Simulation summary

We ran transition-state theory on rev-vdW-DF2//r2SCAN+rVV10 (no better than guessing on published processes) on the initial uptake of HfCl4 after the inhibitor 3-hexyne (100 Pa; a full layer wherever it stays) on clean Ru(0001) compared with amorphous HfO2 with an OH density of 6.7 nm⁻² (p_precursor = 10 Pa) (remark: this method missed its lab check on sticking probabilities; first steps on ideal surfaces, not a film's selectivity; one patch of a glass that a learned potential made; the limits are for a further step that takes 1 s or no time; this approach missed its lab check on selectivity; uptake on HfO2 may be too high; uptake on Ru(0001) is rough) and found that its lower bound on the base-10 logarithm of the uptake rate on Ru(0001) relative to HfO2 at 150 °C is -23.7, its lower bound on the base-10 logarithm of the uptake rate on Ru(0001) relative to HfO2 at 250 °C is -22.5, its lower bound on the base-10 logarithm of the uptake rate on Ru(0001) relative to HfO2 at 350 °C is -21.6, its upper limit of log10 of the uptake rate on Ru(0001) over that on HfO2 at 150 °C is -15.6, its upper limit of log10 of the uptake rate on Ru(0001) over that on HfO2 at 250 °C is -13.5 and its upper limit of log10 of the uptake rate on Ru(0001) over that on HfO2 at 350 °C is -12.0.